{"compound": "W(110) with one threefold-site O atom per two top-layer W atoms (2×1 periodicity)", "system": "surface W atom (bonded to O and 10 W, and to S of the adsorbate; 1.1 Å below the adsorbate-free surface's top heavy atom) beside reacted EtSH (split into C2H5S (on W) and H (on W)), surface coverage 0.88 nm⁻²", "method": "r2SCAN on r2SCAN+rVV10 geometries", "remark": "other products may be lower", "initial-state Bader charge of W (no core hole) [e]": 0.57, "Bader atomic charge q(W) in the core-hole final state, hole charge counted [e]": 0.01}